CH₃OH* → CH₃O* + H* on Cp-precovered Ir(111) (1.9 Cp/nm²), lateral cell area: 1.61 nm²; rev-vdW-DF2 (remark: this method missed its lab check on clean surfaces' barriers; the layer has a lower arrangement that the search missed); barrier height from the adsorbed reactant to the transition state: 0.61 eV; transition-state energy relative to the separately adsorbed products: 0.67 eV
reaction AlCpI2* → AlI2* + (Cp)* on Al-terminated Ni2Al3(10-11); optB88-vdW//rev-vdW-DF2 (remark: the same calculation in rev-vdW-DF2 missed its lab check; an adsorbate's ring lies on the surface, and has nearly left its metal); barrier height from the adsorbed reactant to the transition state: 0.62 eV
Si₂H₆* → SiH₃SiH₂* + H* on Co/Si-terminated CoSi(100) with 3.4 preadsorbed CH₂CHCH₂ per nm², lateral cell area: 1.17 nm²; r2SCAN+rVV10//rev-vdW-DF2 (remark: the same calculation in rev-vdW-DF2 missed its lab check on clean surfaces' barriers; the layer rearranges into a higher form than its reference, and a lower one may exist; an adsorbed state may be short-lived; it may split as it lands; the slab's lower magnetic state isn't used); barrier height from the adsorbed reactant to the transition state: 0.09 eV
dissociation of adsorbed Al(CH₃)₂F into Al(CH₃)₂* and F* on Al-terminated ZrAl₃(110) (D0₂₃ structure); rev-vdW-DF2 (remark: this method missed its lab check); barrier height from the adsorbed reactant to the transition state: 0.48 eV; transition-state energy relative to the gas-phase reactant: -1.05 eV
the reaction Ta(CH3)3Cl2* → Ta(CH2)(CH3)2Cl2* + H* on Si-terminated TaSi2(10-12) precovered with 6.5 CH3 per nm², 1.53 nm² cell; rev-vdW-DF2 (remark: this method missed its lab check on clean surfaces' barriers; the surface itself rearranges; the layer rearranges into a higher form than its reference, and a lower one may exist; a lower path, on which other bonds change too, may exist); barrier height from the adsorbed reactant to the transition state: 1.58 eV; transition-state energy relative to the gas-phase reactant: 1.11 eV
reaction Hf(CH3O)(MeCp)2(CH3)* → Hf(cyclo[C(CH2)CHCHCHCH])(CH3O)(MeCp)(CH3)* + H* on Hf/N-terminated HfN(100); RPBE//rev-vdW-DF2 (remark: the reactant is unbound in this method, so this means little); barrier height from the adsorbed reactant to the transition state: 1.42 eV
splitting of H₂* into 2 H* on Al-terminated Al₃Ti(110) with I precoverage of 8.6 per nm², lateral cell area: 1.4 nm²; optB88-vdW//rev-vdW-DF2 (remark: the same calculation in rev-vdW-DF2 missed its lab check on clean surfaces' barriers; the surface itself rearranges; the layer rearranges into a lower form than its reference; the layer has a lower arrangement that the search missed; counts from the reactant's rearranged layer; the top may be too high, as its layer is in a higher form than the reactant's; the search may have missed a lower arrangement of the layer; may include a further rebuilding of the surface; a lower path may have been missed; DFT didn't follow the whole path); barrier height from the adsorbed reactant to the transition state: 1.41 eV
decomposition of adsorbed CH₂C to adsorbed CH₂ and adsorbed atomic carbon on Co/Si-terminated CoSi₂(110); r2SCAN+rVV10//rev-vdW-DF2 (remark: the same calculation in rev-vdW-DF2 missed its lab check); barrier height from the adsorbed reactant to the transition state: 1.51 eV
elementary step RhCl₃* → RhCl₂* + Cl* on NH-covered Rh(111) with 7.9 preadsorbed NH per nm², lateral cell area: 1.01 nm²; optB88-vdW//rev-vdW-DF2 (remark: the same calculation in rev-vdW-DF2 missed its lab check on clean surfaces' barriers; the layer rearranges into a higher form than its reference, and a lower one may exist); barrier height from the adsorbed reactant to the transition state: 0.36 eV; transition-state energy relative to the gas-phase reactant: -3.49 eV
reaction NiCp(NO)* → Ni(NO)* + (Cp)* on Ni/Si-terminated NiSi(111) precovered with 1.9 (Cp) per nm², lateral cell area: 1.54 nm²; rev-vdW-DF2 (remark: this method missed its lab check on clean surfaces' barriers; the surface itself rearranges; only an estimate, as no saddle converged); barrier height from the adsorbed reactant to the transition state: 1.51 eV; transition-state energy relative to the gas-phase reactant: -1.11 eV
Al(CH₃)₃F(a) → Al(CH₃)₂F(a) + CH₃(a) on the molybdenum (321) surface; r2SCAN+rVV10//rev-vdW-DF2 (remark: the same calculation in rev-vdW-DF2 missed its lab check; a bond is so stretched that an adsorbate may be little more than its pieces); barrier height from the adsorbed reactant to the transition state: 0.03 eV
decomposition CCHCHCC* → CHCHC* + C2* on CuAl(001) in its η2 phase (Al/Cu-terminated, axes b < c < a); rev-vdW-DF2 (remark: this method missed its lab check); barrier height from the adsorbed reactant to the transition state: 1.68 eV
the reaction [CH3][N]1[Si]2[N]([CH3])[C]12[CH3]* → cyclo[C(CH3)N(CH3)SiN(CH3)]* on Ru(10-11); RPBE//rev-vdW-DF2 (remark: a bond is so stretched that an adsorbate may be little more than its pieces; further bonds break past the saddle); barrier height from the adsorbed reactant to the transition state: 0.16 eV
the reaction CH3CHCHC* → CH3CCHC* + H* on Sc/Si-terminated ScSi(010) (axes c < a < b); rev-vdW-DF2 (remark: this method missed its lab check); barrier height from the adsorbed reactant to the transition state: 0.75 eV
reaction Ti(CH3)2Cp2* → Ti(CH3)2(Cp)* + (Cp)* on Si-terminated C54-TiSi2(111) precovered with 3.9 N(CH3)2 per nm², lateral cell area: 1.82 nm²; RPBE//rev-vdW-DF2 (remark: the search may have missed a lower arrangement of the layer; a lower path may have been missed; only an estimate, as no saddle converged; the reactant is unbound in this method, so this means little); barrier height from the adsorbed reactant to the transition state: 3.04 eV
decomposition step of surface-bound cyclic CCCH₂CHCCHCH₂CH to cyclic CCCHCH₂CHCCHCH plus adsorbed H on Pt(111); rev-vdW-DF2 (remark: this method missed its lab check); barrier height from the adsorbed reactant to the transition state: 1.05 eV